Computed values

Task: estimate the DFT-PBEsol result for Sr5SnSe6 (C2/m).
Answer: volume 29 Å³ per atom

Q: What does DFT-HSE06 give for a neutral Y antisite on the Al site (site 2 of 3) in CaY2Al9 (R-3m) (supercell size: 48 atoms, reference: pure elements) (remark: doubtful: it includes the strain energy of another functional's geometry)?
A: The formation energy is 0.0 eV.

Q: What does r2SCAN+D4 give for a neutral vacancy on the Ga sublattice (site 2 of 4) in Ga9NAs8 (P31m) (supercell size: 36 atoms, reference: pure elements) (remark: doubtful)?
A: The formation energy is 3.1 eV.

Task: estimate the DFT-PBEsol result for Pb4CdTe2S3 (Immm).
Answer: volume 28 Å³ per atom

Q: What does r2SCAN+SOC give for lutetium polonide(110) (Fm-3m) (d_slab = 8.7 Å)?
A: The density of states within about 0.2 eV of the Fermi level is 1.017 states/eV per atom.

Task: estimate the HISS result for ordered Ta0.5Nb2.5W2Mo2 (Amm2).
Answer: density of states within about 0.4 eV of the Fermi level 0.529 states/eV per atom

Q: What does MVS give for rubidium niobate (R3m)?
A: The calculated band gap is 3.4 eV.

Task: estimate the rev-vdW-DF2 result for an As dopant on a Nb site (site 1 of 2) in niobium(IV) selenide (P63/mmc) (sublattice concentration 1/12).
Answer: density of states within about 0.4 eV of the Fermi level 0.611 states/eV per atom

Q: What does MN15-L give for NbWTi4Si2C8 (Pm)?
A: The density of states within about 0.4 eV of the Fermi level is 0.291 states/eV per atom.

Task: estimate the vdW-DF-cx result for a K dopant on a La site (15-fold site) in LaPtSn2 (P21/m) (sublattice concentration 1/8) (remark: doubtful: it includes the strain energy of another functional's geometry).
Answer: substitution energy 2.0 eV

Task: estimate the DFT-HSE06 result for Ba2CdAsP (Ima2).
Answer: mean distance from P to its 2 nearest neighbours 2.679 Å

Task: estimate the DFT-HSE06 result for a neutral As interstitial in MgAs2O6 (P-31m) (periodic cell with 27 atoms).
Answer: calculated widest gap near the Fermi level 1.669 eV and calculated gap between filled and empty levels 0.000 eV

Q: What does DFT-PBEsol give for Pb4CdSe2Te3 (Cm)?
A: The formation energy is -0.4 eV per atom.

Q: What does DFT-PBEsol give for an O dopant on a N site (6-fold site) in strontium mononitride (C2/m) (sublattice concentration 1/16)?
A: The substitution energy is -4.4 eV.

Task: estimate the HISS result for the (11-20) surface of Ba2CdZnO2S2 (P3m1) (4.1 Å film).
Answer: ionization energy 5.4 eV

Q: What does DFT-PBEsol give for Sc3Pt2Ag3 (P-62m)?
A: The lowest optical phonon at the zone centre (negative if imaginary) is 69.64 cm⁻¹.

Task: estimate the EV93 result for FeCo3Pt(010) (P21/m) (d_slab = 7.2 Å).
Answer: density of states within about 0.2 eV of the Fermi level 0.986 states/eV per atom, spin polarisation near the Fermi level -72.94 % and largest spin moment on one atom 3.044 μB

Task: estimate the WC result for the (101) surface of KGaPo2 (I4/mcm) (8.2 Å film).
Answer: calculated smallest direct gap 1.225 eV

Q: What does PET-OMAD-S (machine-learned potential) give for Ti4RuAg (P4/mmm)?
A: The bulk modulus is 131 GPa.

Q: What does rev-vdW-DF2 give for Mg2C (P-3m1) (remark: doubtful: it includes the strain energy of another functional's geometry)?
A: The formation energy is 0.5 eV per atom.

Task: estimate the rVV10 result for ZrPt2Se5Te (Cm).
Answer: formation energy -0.6 eV per atom

Q: What does HSE12s give for the (001) surface of BaZnSn2 (Cmcm) (7.1 Å film) (remark: doubtful: it includes the strain energy of another functional's geometry)?
A: The surface energy is 0.6 J/m².

Task: estimate the DFT-r2SCAN result for a Hf dopant on a Nb site in NbNiB (P-62m) (sublattice concentration 1/9).
Answer: lattice constant a 5.917 Å, lattice constant c 3.303 Å, mean distance from the doped site to its 11 nearest neighbours 2.576 Å and change in volume per atom 0.842 %

Q: What does DFT (LDA) give for a neutral vacancy on the O sublattice (next to 2 Ti) in Sr3TaTi2O9 (P-3m1) (periodic cell with 30 atoms)?
A: The density of states within about 0.4 eV of the Fermi level is 0.323 states/eV per atom.